Relaxed structures from a DFT study of a Si vacancy near the interface of HfSiO4 on Si(001)

They can include metastable forms and reference structures, such as a clean host or a free molecule. Learned potentials proposed many of the starting structures, and made any amorphous part.

A periodic cell (H4Hf19O88Si122, charge +1, net moment 1 μB), relaxed in r2SCAN:
233
Lattice="10.8885 0 0 0 10.8885 0 -1.2979 0.0441 32.6726" pbc="T T T"
O 9.283 1.424 0.145
O 1.251 3.925 0.073
O 3.631 6.81 0.086
Si 4.859 5.759 0.441
Si 5.658 10.235 0.443
Si 0.288 5.205 0.464
Si 8.136 2.493 0.633
Si 7.471 8.641 0.62
Si 10.385 0.342 0.702
Si 2.578 7.916 0.721
Si 2.325 2.867 0.751
Si 9.368 4.166 1.74
Si 6.522 1.223 1.771
Si 6.497 6.858 1.792
Si 3.889 4.131 1.912
Si 3.879 9.516 1.855
Si 9.228 9.555 1.888
Si 1.088 1.4 2.056
Si 1.143 6.712 2.064
Si 7.936 5.478 3.099
Si 5.241 2.669 3.165
Si 10.602 8.159 3.231
Si 2.518 10.872 3.245
Si 7.9 0.013 3.286
Si 10.626 2.835 3.298
Si 5.171 8.138 3.279
Si 2.551 5.416 3.389
Si 6.618 4.069 4.512
Si 3.868 1.361 4.6
Si 9.277 1.408 4.609
Si 9.244 6.8 4.583
Si 1.132 9.505 4.581
Si 6.552 9.514 4.628
Si 1.132 4.087 4.696
Si 3.876 6.811 4.699
Si -0.221 0.017 5.926
Si 2.5 2.693 5.992
Si 7.939 2.751 5.971
Si 5.27 5.414 5.95
Si 10.634 5.472 5.984
Si 2.483 8.177 5.998
Si 7.916 8.154 5.978
Si 5.216 10.886 5.991
Si 1.137 1.334 7.346
Si 6.598 1.371 7.334
Si 3.883 4.072 7.31
Si 1.125 6.814 7.343
Si 9.309 9.538 7.292
Si 9.305 4.087 7.361
Si 6.585 6.779 7.358
Si 3.852 9.525 7.369
Si -0.21 2.708 8.715
Si 5.24 2.734 8.681
Si 2.505 5.425 8.668
Si 7.948 5.439 8.729
Si 5.206 8.131 8.727
Si -0.22 8.2 8.67
Si 2.505 10.896 8.728
Si 7.972 10.886 8.688
Si 3.887 1.4 10.05
Si 9.325 6.84 10.025
Si 6.586 9.536 10.042
Si 9.332 1.342 10.097
Si 1.178 4.07 10.068
Si 6.58 4.067 10.086
Si 3.841 6.733 10.095
Si 1.144 9.519 10.068
Si 5.241 0.048 11.396
Si 7.927 2.687 11.436
Si -0.205 5.465 11.361
Si 2.47 8.122 11.416
Si 7.958 8.176 11.384
Si 2.592 2.76 11.466
Si 5.206 5.37 11.496
Si -0.155 10.879 11.475
Si 9.315 4.107 12.682
Si 6.603 6.797 12.727
Si 3.898 9.509 12.677
Si 1.28 1.386 12.813
Si 1.124 6.759 12.807
Si 9.305 9.526 12.77
Si 6.575 1.345 12.861
Si 3.922 3.994 13.011
Si -0.145 2.802 13.98
Si 5.323 8.267 14.046
Si 7.876 5.361 14.061
Si -0.377 8.049 14.113
Si 2.465 10.651 14.129
Si 2.552 5.515 14.228
Si 7.968 10.869 14.164
Si 5.27 2.509 14.499
Si 9.294 1.562 15.286
Si 1.079 4.163 15.444
Si 9.001 6.854 15.448
Si 0.889 9.48 15.402
Si 3.9 7.065 15.451
Si 6.595 4.14 15.643
Si 6.516 9.66 15.613
O 3.47 10.635 15.73
Si 4.943 0.595 16.164
Si 2.907 9.018 16.438
Si -0.21 0.27 16.581
Si -0.496 5.423 16.606
Si 5.558 5.999 16.702
Si 8.38 3.093 16.833
Si 7.238 7.675 16.892
Si 1.942 2.547 16.973
O 0.902 1.28 17.291
O 9.445 4.276 17.322
H 9.908 10.431 17.62
O 0.328 6.398 17.657
O 4.932 0.99 17.78
O 3.263 9.245 17.985
O 8.209 2.111 18.095
H 5.153 5.657 18.088
O 2.167 3.106 18.47
O 7.551 7.61 18.502
Si 4.614 1.092 19.381
Hf 0.375 7.066 19.442
O 3.018 0.731 19.622
O -0.302 0.461 19.816
O 9.811 8.569 19.766
Hf 8.812 1.713 19.946
O 9.704 5.868 20.037
O 1.243 9.088 19.96
Hf 3.261 9.486 19.972
Hf 1.46 2.16 20.105
O 5.01 2.495 20.066
O 7.473 0.382 20.219
O -0.207 3.287 20.239
O 1.961 6.291 20.179
O 4.144 7.767 20.229
O 4.332 5.082 20.256
O 5.144 10.638 20.267
Hf 8.111 7.347 20.379
Si -0.2 9.821 20.395
O 8.215 3.606 20.484
Si 9.582 4.37 20.794
Si 3.486 6.374 20.759
Si 4.245 3.637 20.976
O 2.699 3.229 21.154
O 7.517 9.046 21.262
Si 6.53 10.428 21.36
O 6.97 6.252 21.648
O 1.327 1.037 21.967
O -0.432 9.836 21.988
O 9.282 1.594 22.08
O 3.024 9.813 22.075
O 9.819 4.776 22.343
O 3.456 6.518 22.349
O 9.201 7.413 22.34
O 4.942 3.844 22.459
O 5.605 9.306 22.508
O 6.815 0.646 22.562
Si 2.595 0.349 22.782
O 3.804 1.355 22.943
Si 7.969 1.67 23.102
Hf 7.225 8.067 23.187
Hf -0.24 0.335 23.31
Hf 6.522 5.041 23.343
Si 9.562 6.108 23.25
Hf 4.021 8.191 23.286
O 7.374 3.149 23.37
O 5.632 7.006 23.847
O 2.004 8.006 24.018
O 8.156 5.996 24.086
O 1.782 0.047 24.161
Hf 4.543 2.702 24.196
O -0.035 6.231 24.18
O 8.832 0.952 24.319
O 7.715 9.193 24.653
Si 1.284 6.821 24.885
O -0.306 9.967 24.933
O 5.7 1.354 24.982
O 5.591 4.413 25.145
O 3.934 9.179 25.133
O 2.375 5.655 25.185
O 2.984 3.12 25.324
Hf 1.716 9.416 25.755
Hf 8.812 10.31 25.808
Si 2.49 4.395 26.202
O 0.934 7.663 26.221
Si 5.887 1.113 26.551
Si 4.505 9.263 26.658
O 7.409 0.681 26.924
O 9.796 1.152 26.94
O 1.036 4.274 26.932
O 5.019 10.741 26.998
O 5.633 8.169 27.052
Hf 5.682 4.434 27.217
O 1.137 10.589 27.235
O 5.578 2.505 27.277
O 3.559 4.627 27.429
O 8.943 9.15 27.399
O 3.136 9.11 27.495
O 7.601 4.712 27.728
Si 0.167 0.768 27.824
O 1.114 2.002 28.373
O 5.162 6.144 28.634
Si 5.776 7.651 28.611
Hf 8.372 1.091 28.687
Hf 0.578 4.083 28.78
O 9.544 3.198 28.874
Si 8.45 8.877 28.908
O 3.541 0.84 29.025
Si 8.627 4.595 28.977
O 7.359 7.666 28.995
O -0.94 5.603 29.052
O -0.623 0.314 29.199
Si 2.308 1.683 29.542
O 5.238 3.809 29.539
O 7.816 10.254 29.465
O 1.603 5.702 29.642
O 4.884 8.572 29.57
Hf 3.66 5.04 29.703
Hf 3.333 9.787 29.677
O 7.141 2.07 29.784
O -1.103 8.501 29.82
O 2.397 3.294 29.87
O 1.608 8.759 29.913
O 7.709 4.55 30.322
Si 6.533 3.402 30.434
Hf 0.167 7.004 30.395
O 1.591 0.634 30.565
Hf 0.188 10.083 30.729
O 3.984 5.369 31.587
O 3.862 10.262 31.566
O -0.934 6.074 31.727
H 6.603 8.282 31.924
O 6.126 3.187 31.975
O 0.423 8.406 32.055
O -1.009 10.781 32.061
H 1.725 2.203 32.329

A periodic cell (H4Hf19O88Si122, charge +1, net moment 1 μB), relaxed in r2SCAN:
233
Lattice="10.8885 0 0 0 10.8885 0 -1.2979 0.0441 32.6726" pbc="T T T"
O 1.226 3.944 0.046
O 9.256 1.44 0.131
O 3.612 6.828 0.071
Si 0.264 5.223 0.444
Si 4.84 5.778 0.425
Si 5.64 10.25 0.428
Si 8.112 2.509 0.622
Si 7.451 8.655 0.597
Si 10.359 0.358 0.684
Si 2.3 2.887 0.724
Si 2.56 7.932 0.71
Si 9.347 4.183 1.72
Si 6.498 1.236 1.753
Si 6.477 6.876 1.771
Si 3.861 9.533 1.839
Si 3.865 4.149 1.886
Si 9.207 9.569 1.864
Si 1.066 1.419 2.029
Si 1.123 6.725 2.046
Si 5.213 2.686 3.134
Si 7.914 5.495 3.072
Si 2.496 0.006 3.215
Si 10.582 8.176 3.204
Si 7.878 0.024 3.262
Si 10.605 2.85 3.273
Si 5.151 8.152 3.258
Si 2.529 5.429 3.366
Si 6.59 4.082 4.476
Si 1.115 9.527 4.547
Si 3.839 1.386 4.572
Si 9.255 1.42 4.58
Si 9.222 6.818 4.551
Si 6.53 9.527 4.602
Si 1.108 4.102 4.668
Si 3.854 6.824 4.674
Si 5.188 0.017 5.947
Si 10.649 0.032 5.894
Si 7.909 2.765 5.928
Si 5.249 5.423 5.918
Si 10.609 5.49 5.945
Si 7.897 8.167 5.948
Si 2.472 2.717 5.97
Si 2.46 8.198 5.961
Si 1.108 1.353 7.316
Si 6.569 1.382 7.287
Si 3.856 4.099 7.286
Si 9.27 4.106 7.307
Si 1.093 6.842 7.298
Si 6.569 6.783 7.32
Si 3.833 9.547 7.325
Si 9.298 9.547 7.257
Si 5.21 2.737 8.635
Si 2.483 5.488 8.626
Si 7.951 10.897 8.628
Si 2.473 0.011 8.685
Si -0.257 2.739 8.66
Si 7.931 5.447 8.697
Si -0.254 8.198 8.651
Si 5.203 8.154 8.666
Si 3.868 1.389 9.997
Si 9.287 1.357 10.031
Si 1.126 4.13 9.976
Si 6.55 4.071 10.034
Si 3.823 6.816 10.048
Si 9.297 6.834 10.028
Si 1.116 9.52 10.031
Si 6.617 9.51 9.988
Si 2.513 2.798 11.306
Si 5.249 10.88 11.297
Si 7.886 2.685 11.393
Si 5.19 5.435 11.389
Si -0.213 5.487 11.368
Si 2.476 8.197 11.427
Si 7.947 8.164 11.415
Si -0.22 10.885 11.386
Si 1.237 1.382 12.63
Si 9.274 4.099 12.644
Si 6.534 6.798 12.746
Si 3.894 9.613 12.709
Si 6.515 1.292 12.775
Si 3.854 4.061 12.786
Si 1.132 6.82 12.807
Si 9.321 9.533 12.783
Si -0.212 2.688 13.881
Si 2.829 0.354 14.031
Si 7.85 5.338 14.038
Si 4.995 2.484 14.134
Si 5.175 8.213 14.095
Si 7.887 10.821 14.149
Si 2.56 5.493 14.169
Si -0.156 8.25 14.178
Si 9.331 1.391 15.259
Si 1.062 4.065 15.28
Si 9.179 6.806 15.369
Si 1.437 9.753 15.355
Si 6.511 3.91 15.518
Si 3.907 6.863 15.571
Si 6.58 9.41 15.586
Si -0.069 0.168 16.544
Si -0.504 5.261 16.574
Si 8.324 2.893 16.744
Si 5.671 5.779 16.676
Si 7.392 7.45 16.824
Si 2.813 8.546 16.861
Si 1.619 2.731 17.079
O 9.339 4.142 17.164
O 0.809 1.359 17.369
Si 5.493 10.247 17.51
H 10.118 10.226 17.555
O 0.32 6.075 17.698
O 3.96 9.528 17.693
O 5.18 0.893 18.06
O 8.19 1.994 18.068
H 5.302 5.476 18.083
O 1.983 8.238 18.239
O 7.629 7.498 18.445
O 2.198 3.135 18.481
Hf 0.508 7.189 19.281
O 3.009 0.717 19.62
Si 4.637 1.079 19.588
O 9.842 8.586 19.759
O -0.388 0.477 19.855
Hf 3.12 9.458 19.943
Hf 8.75 1.735 19.965
O 9.726 5.907 19.985
O 4.042 7.764 20.144
Hf 1.408 2.117 20.154
O 4.965 2.517 20.205
O -0.209 3.285 20.172
O 7.391 0.42 20.272
O 4.214 5.087 20.26
O 1.83 6.297 20.35
O 1.194 9.245 20.333
O 8.228 3.655 20.415
Hf 8.162 7.315 20.352
Si -0.309 9.859 20.514
O 5.074 10.612 20.457
Si 9.607 4.422 20.713
Si 3.399 6.398 20.775
Si 4.154 3.675 21.042
O 2.615 3.222 21.186
O 7.505 9.023 21.236
Si 6.519 10.395 21.427
O 6.978 6.248 21.641
O 1.312 0.979 21.952
O 9.252 1.666 22.103
O 3.082 9.798 22.08
O -0.693 9.92 22.077
O 9.844 4.762 22.286
O 9.218 7.397 22.322
O 3.511 6.57 22.354
O 4.853 3.913 22.509
O 6.832 0.596 22.637
O 5.646 9.275 22.573
Si 2.604 0.321 22.78
O 3.773 1.378 22.944
Si 7.944 1.682 23.127
Si 9.588 6.079 23.209
Hf 7.271 8.043 23.178
Hf 6.499 5.068 23.339
Hf 4.057 8.206 23.332
Hf -0.267 0.387 23.359
O 7.275 3.131 23.371
O 5.669 6.996 23.882
O 2.017 8.018 24.034
O 8.182 5.958 24.053
O 1.781 0.032 24.154
Hf 4.544 2.706 24.219
O -0.016 6.213 24.151
O 8.827 1 24.356
O 7.759 9.172 24.647
Si 1.281 6.826 24.877
O 5.649 1.317 25.014
O -0.311 10.013 24.971
O 5.58 4.414 25.167
O 2.379 5.668 25.194
O 3.932 9.214 25.16
O 2.975 3.127 25.335
Hf 1.699 9.421 25.761
Hf 8.788 10.322 25.819
Si 2.482 4.405 26.206
O 0.903 7.668 26.208
Si 5.862 1.11 26.582
Si 4.493 9.27 26.686
O 7.395 0.692 26.935
O 9.785 1.17 26.949
O 1.024 4.285 26.93
O 5.622 8.171 27.061
O 5.014 10.736 27.068
Hf 5.672 4.44 27.222
O 1.141 10.607 27.247
O 5.563 2.51 27.292
O 3.545 4.636 27.438
O 8.924 9.164 27.409
O 3.118 9.1 27.509
O 7.591 4.723 27.73
Si 0.159 0.78 27.826
O 1.098 2.018 28.379
O 5.152 6.152 28.641
Si 5.765 7.659 28.622
Hf 8.364 1.107 28.693
Hf 0.564 4.098 28.777
O 9.532 3.213 28.883
Si 8.433 8.893 28.917
O 3.521 0.856 29.032
Si 8.614 4.609 28.981
O -0.954 5.618 29.05
O 7.346 7.68 29.01
O -0.633 0.324 29.199
Si 2.289 1.7 29.55
O 5.22 3.819 29.539
O 7.803 10.272 29.476
O 1.589 5.718 29.637
O 4.868 8.581 29.577
Hf 3.644 5.053 29.694
Hf 3.317 9.797 29.666
O 7.13 2.085 29.789
O -1.116 8.517 29.82
O 2.379 3.311 29.876
O 1.593 8.771 29.913
O 7.692 4.566 30.324
Si 6.516 3.417 30.431
Hf 0.153 7.021 30.385
O 1.571 0.653 30.574
Hf 0.176 10.098 30.727
O 3.972 5.387 31.578
O 3.843 10.278 31.555
O -0.961 6.1 31.715
H 6.582 8.296 31.902
O 6.099 3.207 31.97
O -1.036 10.797 32.046
O 0.4 8.423 32.052
H 1.706 2.225 32.307

A periodic cell (H4Hf19O88Si122, charge +2), relaxed in r2SCAN:
233
Lattice="10.8885 0 0 0 10.8885 0 -1.2979 0.0441 32.6726" pbc="T T T"
O 9.278 1.422 0.142
O 1.249 3.921 0.069
O 3.63 6.806 0.085
Si 4.858 5.756 0.443
Si 0.287 5.202 0.461
Si 5.66 10.234 0.45
Si 8.132 2.491 0.63
Si 7.47 8.637 0.617
Si 10.381 0.341 0.7
Si 2.322 2.862 0.745
Si 2.579 7.913 0.723
Si 9.367 4.163 1.735
Si 6.521 1.221 1.772
Si 6.497 6.855 1.79
Si 3.887 4.126 1.909
Si 3.879 9.512 1.856
Si 9.228 9.552 1.883
Si 1.086 1.397 2.053
Si 1.143 6.707 2.063
Si 7.935 5.474 3.093
Si 5.239 2.666 3.161
Si 10.602 8.155 3.225
Si 2.515 10.868 3.24
Si 7.901 0.008 3.282
Si 10.624 2.832 3.293
Si 5.171 8.134 3.277
Si 2.55 5.411 3.385
Si 6.618 4.065 4.505
Si 3.866 1.356 4.595
Si 9.276 1.403 4.602
Si 9.244 6.795 4.576
Si 1.131 9.5 4.574
Si 6.552 9.509 4.622
Si 1.131 4.082 4.689
Si 3.876 6.806 4.693
Si -0.222 0.012 5.917
Si 5.27 5.409 5.942
Si 2.498 2.688 5.984
Si 7.938 2.745 5.962
Si 10.634 5.467 5.974
Si 7.915 8.149 5.97
Si 2.483 8.172 5.989
Si 5.215 10.881 5.982
Si 1.133 1.328 7.336
Si 6.598 1.365 7.324
Si 3.883 4.067 7.298
Si 9.305 4.081 7.349
Si 1.125 6.808 7.332
Si 6.586 6.774 7.348
Si 9.309 9.532 7.282
Si 3.852 9.521 7.358
Si -0.212 2.701 8.704
Si 5.238 2.729 8.668
Si 2.506 5.419 8.655
Si 7.95 5.432 8.715
Si 5.207 8.127 8.715
Si -0.22 8.193 8.658
Si 2.503 10.891 8.714
Si 7.972 10.879 8.676
Si 3.884 1.395 10.035
Si 9.326 6.832 10.013
Si 6.588 9.529 10.031
Si 9.328 1.334 10.086
Si 1.178 4.063 10.051
Si 6.581 4.06 10.069
Si 3.843 6.726 10.079
Si 1.145 9.511 10.052
Si -0.204 5.454 11.345
Si 5.235 0.041 11.379
Si 7.918 2.676 11.423
Si 2.476 8.118 11.398
Si 7.957 8.166 11.371
Si 2.594 2.758 11.451
Si 5.214 5.368 11.478
Si -0.155 10.867 11.458
Si 9.302 4.105 12.661
Si 6.604 6.792 12.72
Si 3.902 9.501 12.665
Si 6.557 1.338 12.847
Si 1.285 1.374 12.79
Si 1.124 6.756 12.784
Si 9.305 9.515 12.755
Si 3.937 3.991 12.99
Si -0.172 2.763 13.942
Si 5.327 8.265 14.041
Si 7.873 5.351 14.055
Si -0.373 8.036 14.096
Si 2.472 10.646 14.112
Si 7.95 10.852 14.136
Si 2.607 5.555 14.194
Si 5.272 2.511 14.5
Si 9.258 1.547 15.261
Si 1.06 4.213 15.319
Si 9.004 6.845 15.436
Si 0.902 9.459 15.38
Si 3.915 7.086 15.475
Si 6.6 4.138 15.649
Si 6.529 9.645 15.611
O 3.468 10.656 15.729
Si 4.961 0.58 16.166
Si -0.235 0.236 16.514
Si 2.911 9.044 16.452
Si -0.497 5.429 16.609
Si 5.566 5.994 16.716
Si 8.383 3.074 16.834
Si 7.251 7.664 16.906
O 0.925 1.287 17.14
Si 1.544 2.767 17.062
O 9.503 4.224 17.304
H 9.946 10.453 17.629
O 0.347 6.37 17.659
O 4.889 1.023 17.769
O 3.264 9.293 17.991
O 8.239 2.094 18.096
H 5.161 5.65 18.1
O 2.052 3.15 18.491
O 7.569 7.607 18.508
Si 4.598 1.113 19.381
Hf 0.379 7.065 19.448
O 2.996 0.776 19.629
O -0.274 0.47 19.822
O 9.823 8.576 19.767
Hf 8.814 1.703 19.969
O 9.711 5.867 20.039
O 1.254 9.085 19.964
Hf 3.269 9.5 19.991
O 5.01 2.515 20.056
O 7.465 0.382 20.217
Hf 1.455 2.152 20.237
O 1.959 6.282 20.18
O 4.128 7.771 20.192
O -0.197 3.291 20.273
O 4.342 5.093 20.256
O 5.131 10.661 20.263
Hf 8.117 7.352 20.4
Si -0.185 9.822 20.403
O 8.221 3.603 20.475
Si 9.578 4.375 20.807
Si 3.487 6.383 20.755
Si 4.274 3.657 20.993
O 2.722 3.257 21.176
O 7.522 9.055 21.269
Si 6.525 10.433 21.369
O 6.98 6.255 21.653
O 1.334 1.051 22.019
O -0.411 9.843 21.993
O 9.284 1.585 22.085
O 3.021 9.825 22.085
O 3.463 6.538 22.339
O 9.21 7.422 22.339
O 9.803 4.783 22.354
O 4.966 3.85 22.47
O 5.598 9.313 22.498
O 6.814 0.656 22.564
Si 2.608 0.347 22.828
O 3.809 1.363 22.959
Si 7.974 1.669 23.116
Hf 7.229 8.076 23.199
Si 9.568 6.122 23.259
Hf 4.028 8.194 23.308
Hf -0.243 0.315 23.353
O 7.394 3.154 23.381
Hf 6.537 5.042 23.372
O 5.637 7.012 23.853
O 2.018 8.004 24.035
O 8.162 6.026 24.097
O 1.784 0.038 24.194
Hf 4.558 2.709 24.222
O -0.024 6.236 24.176
O 8.837 0.947 24.329
O 7.703 9.211 24.655
Si 1.295 6.813 24.893
O -0.314 9.947 24.948
O 5.712 1.351 24.988
O 5.6 4.418 25.15
O 3.95 9.184 25.142
O 2.382 5.641 25.179
O 2.992 3.113 25.337
Hf 1.731 9.398 25.791
Hf 8.807 10.304 25.835
Si 2.492 4.39 26.21
O 0.943 7.644 26.235
Si 5.891 1.114 26.562
Si 4.518 9.263 26.67
O 7.411 0.682 26.937
O 9.798 1.139 26.943
O 1.036 4.272 26.933
O 5.02 10.744 27.007
O 5.645 8.171 27.063
Hf 5.684 4.439 27.243
O 5.574 2.509 27.273
O 1.128 10.571 27.255
O 3.56 4.631 27.434
O 8.935 9.132 27.408
O 3.141 9.104 27.494
O 7.603 4.715 27.738
Si 0.167 0.763 27.835
O 1.117 1.999 28.37
O 5.157 6.149 28.642
Si 5.778 7.653 28.626
Hf 8.373 1.094 28.703
Hf 0.578 4.081 28.783
O 9.545 3.195 28.879
Si 8.449 8.871 28.923
O 3.547 0.84 29.025
Si 8.631 4.594 28.987
O 7.358 7.662 29.016
O -0.937 5.6 29.057
O -0.623 0.319 29.21
Si 2.312 1.682 29.541
O 5.243 3.816 29.531
O 7.817 10.253 29.471
O 1.605 5.7 29.644
O 4.884 8.58 29.575
Hf 3.654 5.042 29.71
Hf 3.334 9.793 29.693
O 7.134 2.069 29.79
O -1.099 8.502 29.827
O 2.398 3.293 29.87
O 1.613 8.756 29.92
O 7.711 4.547 30.33
Si 6.53 3.404 30.438
Hf 0.171 7.004 30.4
O 1.598 0.628 30.562
Hf 0.191 10.081 30.735
O 3.986 5.363 31.591
O 3.862 10.266 31.575
O -0.935 6.075 31.728
H 6.6 8.28 31.921
O 6.117 3.188 31.976
O 0.422 8.406 32.06
O -1.009 10.782 32.061
H 1.723 2.198 32.325

A periodic cell (H4Hf19O88Si122, charge +2), relaxed in r2SCAN:
233
Lattice="10.8885 0 0 0 10.8885 0 -1.2979 0.0441 32.6726" pbc="T T T"
O 1.224 3.949 0.092
O 3.615 6.843 0.11
O 9.258 1.453 0.171
Si 4.841 5.787 0.441
Si 5.631 10.26 0.45
Si 0.267 5.235 0.465
Si 8.112 2.527 0.644
Si 7.447 8.668 0.625
Si 10.362 0.368 0.713
Si 2.554 7.946 0.728
Si 2.303 2.891 0.757
Si 6.494 1.251 1.778
Si 9.348 4.198 1.753
Si 6.476 6.886 1.799
Si 3.867 4.161 1.915
Si 3.855 9.544 1.871
Si 9.203 9.581 1.896
Si 1.067 1.427 2.068
Si 1.118 6.741 2.073
Si 7.914 5.51 3.104
Si 5.219 2.704 3.166
Si 10.58 8.189 3.235
Si 2.494 0.013 3.257
Si 7.876 0.043 3.288
Si 10.603 2.862 3.305
Si 5.148 8.163 3.285
Si 2.528 5.443 3.39
Si 6.594 4.097 4.514
Si 3.845 1.398 4.606
Si 9.253 1.431 4.613
Si 9.222 6.83 4.588
Si 1.109 9.533 4.59
Si 6.53 9.54 4.629
Si 1.109 4.116 4.698
Si 3.851 6.836 4.704
Si 10.641 0.043 5.933
Si 5.198 0.033 5.982
Si 2.475 2.734 6
Si 7.915 2.779 5.966
Si 5.247 5.441 5.952
Si 10.615 5.505 5.98
Si 2.458 8.203 6.002
Si 7.898 8.188 5.98
Si 1.112 1.362 7.344
Si 6.583 1.393 7.33
Si 3.86 4.11 7.321
Si 9.282 4.116 7.345
Si 9.292 9.56 7.306
Si 1.097 6.842 7.351
Si 6.563 6.809 7.35
Si 3.828 9.567 7.353
Si 2.468 0.024 8.723
Si 7.959 0.028 8.693
Si 5.212 2.745 8.668
Si -0.235 2.752 8.699
Si 2.49 5.48 8.681
Si 7.937 5.473 8.713
Si -0.245 8.217 8.694
Si 5.2 8.19 8.696
Si 3.866 1.4 10.034
Si 6.555 4.092 10.046
Si 6.583 9.551 10.045
Si 9.337 1.363 10.087
Si 1.152 4.102 10.051
Si 3.813 6.854 10.075
Si 9.296 6.85 10.053
Si 1.115 9.542 10.088
Si 5.198 0.023 11.383
Si 7.922 2.731 11.391
Si 2.543 2.755 11.412
Si -0.206 5.493 11.38
Si 5.216 5.489 11.383
Si 7.938 8.198 11.421
Si -0.169 0.023 11.495
Si 2.469 8.214 11.481
Si 9.309 4.107 12.675
Si 1.331 1.346 12.835
Si 6.552 1.335 12.784
Si 3.865 4.137 12.801
Si 1.103 6.822 12.829
Si 6.56 6.816 12.762
Si 3.876 9.596 12.813
Si 9.279 9.559 12.804
Si -0.193 2.701 13.934
Si 5.404 2.914 14.045
Si 7.923 5.416 14.049
Si 5.209 8.2 14.129
Si 2.542 5.51 14.192
Si -0.281 8.192 14.17
Si 7.856 10.856 14.187
Si 2.775 0.096 14.387
Si 9.289 1.442 15.28
Si 1.027 4.124 15.318
Si 1.174 9.578 15.416
Si 9.094 6.887 15.455
Si 6.639 4.112 15.616
Si 3.864 6.885 15.577
Si 6.465 9.546 15.637
Si -0.191 0.162 16.581
Si -0.514 5.345 16.629
Si 4.614 10.799 16.599
Si 5.62 5.897 16.741
Si 8.368 2.959 16.799
Si 7.279 7.61 16.901
Si 2.643 8.476 16.855
Si 1.577 2.71 17.075
O 9.414 4.167 17.246
O 0.79 1.321 17.319
O 3.738 9.645 17.438
H 9.946 10.323 17.631
O 0.337 6.168 17.716
O 4.929 0.974 17.83
O 8.173 2.04 18.09
H 5.285 5.508 18.133
O 2.029 8.185 18.333
O 2.158 3.108 18.474
O 7.569 7.603 18.498
Si 4.577 1.057 19.439
Hf 0.511 7.192 19.372
O 2.957 0.686 19.583
O 9.837 8.598 19.778
O -0.38 0.488 19.868
Hf 8.75 1.747 19.987
O 9.719 5.915 19.995
Hf 3.12 9.449 19.968
O 4.94 2.479 20.092
O 4.058 7.757 20.143
O 7.399 0.42 20.24
Hf 1.395 2.112 20.177
O -0.214 3.294 20.193
O 4.227 5.071 20.236
O 5.085 10.6 20.299
O 8.22 3.668 20.429
O 1.846 6.281 20.409
Hf 8.156 7.335 20.384
O 1.183 9.235 20.362
Si -0.314 9.869 20.534
Si 9.599 4.429 20.732
Si 3.431 6.383 20.784
Si 4.184 3.64 20.991
O 2.643 3.199 21.168
O 7.51 9.049 21.243
Si 6.503 10.414 21.38
O 6.964 6.272 21.647
O 1.302 0.987 21.967
O 9.234 1.674 22.108
O 3.081 9.811 22.064
O -0.705 9.934 22.092
O 9.837 4.777 22.3
O 9.211 7.413 22.336
O 3.573 6.553 22.361
O 4.893 3.872 22.455
O 5.62 9.298 22.528
O 6.795 0.63 22.591
Si 2.595 0.325 22.787
O 3.771 1.37 22.947
Si 7.918 1.688 23.126
Si 9.578 6.092 23.226
Hf 7.26 8.078 23.185
Hf 6.49 5.081 23.341
Hf 4.059 8.212 23.338
Hf -0.282 0.396 23.381
O 7.273 3.146 23.385
O 5.674 7.033 23.9
O 2.021 8.016 24.024
O 8.169 5.971 24.058
Hf 4.553 2.71 24.2
O -0.024 6.229 24.163
O 1.773 10.913 24.157
O 8.796 0.993 24.352
O 7.729 9.202 24.657
Si 1.286 6.829 24.876
O 5.663 1.338 25.012
O -0.324 10.021 24.983
O 5.567 4.437 25.153
O 2.378 5.667 25.19
O 3.927 9.218 25.168
O 2.989 3.132 25.326
Hf 1.698 9.427 25.773
Hf 8.776 10.33 25.838
Si 2.486 4.404 26.202
O 0.915 7.672 26.21
Si 5.86 1.129 26.584
Si 4.49 9.288 26.695
O 7.387 0.701 26.95
O 1.028 4.282 26.927
O 9.777 1.173 26.957
O 5.621 8.196 27.081
O 4.998 10.763 27.061
Hf 5.668 4.461 27.215
O 5.569 2.532 27.293
O 1.128 10.607 27.257
O 3.544 4.64 27.441
O 8.912 9.167 27.422
O 3.116 9.117 27.523
O 7.584 4.742 27.738
Si 0.151 0.785 27.836
O 1.093 2.022 28.387
O 5.143 6.163 28.645
Si 5.756 7.67 28.637
Hf 8.355 1.118 28.706
Hf 0.561 4.106 28.775
O 9.527 3.227 28.883
Si 8.423 8.902 28.933
Si 8.609 4.624 28.986
O 7.335 7.69 29.032
O 3.515 0.859 29.052
O -0.957 5.632 29.06
O -0.642 0.334 29.212
O 7.797 10.283 29.49
Si 2.282 1.706 29.561
O 5.217 3.828 29.559
O 1.585 5.727 29.642
O 4.856 8.584 29.599
Hf 3.641 5.059 29.701
Hf 3.307 9.802 29.681
O 7.13 2.095 29.814
O -1.126 8.526 29.838
O 2.372 3.318 29.883
O 1.579 8.778 29.926
O 7.692 4.58 30.333
Si 6.516 3.432 30.446
Hf 0.149 7.028 30.388
O 1.561 0.662 30.589
Hf 0.165 10.108 30.74
O 3.961 5.397 31.593
O 3.829 10.28 31.582
O -0.952 6.103 31.736
H 6.581 8.308 31.932
O 6.109 3.226 31.992
O 0.4 8.432 32.07
O -1.033 10.806 32.078
H 1.702 2.226 32.337
